wurtzite GaN [P63mc], Cd on Ga's site next to interstitial F, in its lowest form at each charge; DFT-HSE06 (remark: the spin is unsure; not checked against measurements); Fermi level above E<sub>V</sub> at which the stable charge state changes between 0 and -1, for a hydrostatic volume change of -1.5%: 0.901 eV; Fermi level above E<sub>V</sub> at which the stable charge state changes between 0 and -1, for a hydrostatic volume change of +1.5%: 1.004 eV; thermodynamic transition level ε(0/-1) relative to the valence band maximum under -2% biaxial strain in the (001) plane: 1.017 eV; thermodynamic transition level ε(0/-1) relative to the valence band maximum under +2% biaxial strain in the (001) plane: 0.756 eV; (0/-1) charge transition level above the VBM at -1% strain under uniaxial stress along [100], most favorable defect orientation: 0.928 eV; (0/-1) charge transition level above the VBM at +1% strain under uniaxial stress along [100], most favorable defect orientation: 0.904 eV
α-Al<sub>2</sub>O<sub>3</sub>, Y<sub>Al</sub>–Zn<sub>Al</sub> center, ground-state structure at each charge state q; DFT-HSE06 (remark: the supercell may bias an open shell's anisotropy; not checked against measurements); Fermi level above E<sub>V</sub> at which the stable charge state changes between +1 and 0, for a hydrostatic volume change of -1.5%: 0.639 eV; Fermi level above E<sub>V</sub> at which the stable charge state changes between +1 and 0, for a hydrostatic volume change of +1.5%: 0.713 eV; thermodynamic transition level ε(+1/0) relative to the valence band maximum under -2% biaxial strain in the (001) plane: 0.530 eV; thermodynamic transition level ε(+1/0) relative to the valence band maximum under +2% biaxial strain in the (001) plane: 0.625 eV; (+1/0) charge transition level above the VBM at -1% strain under uniaxial stress along [100], most favorable defect orientation: 0.652 eV; (+1/0) charge transition level above the VBM at +1% strain under uniaxial stress along [100], most favorable defect orientation: 0.666 eV